Q: What does HSE06 on r²SCAN geometries give for an O atom (neighbours Ga at 1.88 Å (which has 5 O), In at 2.15 Å (5 O), Ga at 2.15 Å (5 O); 2.63 Å from the defect) at an O vacancy holding one H (charge +1; as H on metal; the missing O was bonded to 1 In, 1 Ga and 2 Zn; nearest metals Ga at 1.9 Å, In at 2.2 Å, Zn at 2.3 Å, Zn at 2.5 Å and Zn at 3.6 Å) in a-InGaZnO<sub>4</sub> obtained at a quenching rate of 270 K ps⁻¹ (remark: such values missed their lab check; a learned potential made the glass; includes a lasting rearrangement of the glass)?
A: The ¹⁷O quadrupole coupling C_Q (eQV_zz/h) is 5.22 MHz and the electric field gradient asymmetry parameter is 0.38.